We ran PET-OMat-S (machine-learned potential) on SrMgAg2Si2 (space group P-3m1) and found that its compression modulus is 59 GPa.